Simulation summary

crystal; space group; case; theory; electron work function [eV]
NdOsI; P-3m1, trigonal; (0001) facet; r2SCAN+rVV10; 4.55
MgRh2Sn; Fm-3m, cubic; (111) facet; r²SCAN; 3.57
MnAl5; C2/m, monoclinic; (100) facet; r²SCAN; 4.10
Cu2Au5; C2/c; (001) surface; r²SCAN; 4.99
V5Co; Cmmm, orthorhombic; (031) facet; r²SCAN; 3.78
AlB2-type BaGa2; -; (10-11) facet; r2SCAN+rVV10; 2.98
Heusler Cu2TiIn; -; (210) facet; r²SCAN; 4.24
Fe8Pt; I4/mmm, tetragonal; (310) facet; r²SCAN; 4.08
Fe5Ga2Si; I4/mmm; (101) surface; r²SCAN; 4.40
PtAgBi2; P-3m1, trigonal; (02-21) facet; r2SCAN+rVV10; 4.26
Heusler LiNi2Ge; -; (110) facet, NSP calculation; r²SCAN; 4.05
Ti3Si2; P4/mbm, tetragonal; (211) facet; r²SCAN; 4.02
YCu4Al; Cmmm, orthorhombic; (201) facet; r²SCAN; 4.01
Fe10AlB3; Fm-3m, cubic; (100) facet; r²SCAN; 4.41
Zr4MnCu; I422, tetragonal; (112) facet; r²SCAN; 3.76
CaTi2N3; Immm, orthorhombic; (011) facet; r²SCAN; 1.44
RuTaO4; I4_1md, tetragonal; (110) facet; r²SCAN; 6.28
Fe8Co; I4/mmm, tetragonal; (001) facet; r²SCAN; 3.75
NiAs-type TiAs; P6_3/mmc, hexagonal; (10-11) facet; r2SCAN+rVV10; 3.23
La3CoSi2; Pnma, orthorhombic; (101) facet; r²SCAN; 2.53
HfCuSiAs; P4/nmm, tetragonal; (111) facet; r²SCAN; 4.37
Hf3Zr2Ni2; Cmmm, orthorhombic; (061) facet, NSP calculation; r²SCAN; 3.92
Y6Ga2N; Fm-3m, cubic; (311) facet; PBEsol; 3.19
ZrIrSi; Pnma, orthorhombic; (013) facet; r²SCAN; 4.14